Computed values

Au2Ag7 (P-62m), Zn_Ag defect (11-fold site), 1 in 21
functional: vdW-DF2
remark: doubtful: it includes the strain energy of another functional's geometry
substitution energy: -0.1 eV

SrPbHf2O6 (Amm2), Se_O defect (site 4 of 4), 1 in 18
functional: r2SCAN meta-GGA
substitution energy: 4.5 eV

SrTl2O2 (R-3m), Hg substituting for Tl, 1 in 14
functional: PET-OMat-S+D3(BJ) (machine-learned potential)
substitution energy: 0.9 eV

CaF2 (Fm-3m), Nb_Ca defect, 1 in 8
functional: GAM
substitution energy: 7.3 eV

Pt2Ni2Cu2Al9 (P-3m1), Ga_Al defect (next to 6 Ni), 1 in 27
functional: GAM
substitution energy: -0.2 eV

Ga2AlAs3 (C222_1), In_Ga defect (site 1 of 2), 1 in 8
functional: vdW-DF2
remark: doubtful: it includes the strain energy of another functional's geometry
substitution energy: 0.3 eV

CaAs2 (Pnma), Te substituting for As (7-fold site), 1 in 16
functional: PET-OMat-S (machine-learned potential)
substitution energy: 0.3 eV

B2 VTc, Cd_Tc defect, 1 in 16
functional: r2SCAN meta-GGA
substitution energy: 2.4 eV